Q: What does r2SCAN give for the (010) facet of disodium ditungstate in Cmce?
A: The surface formation energy is 0.63 J m⁻².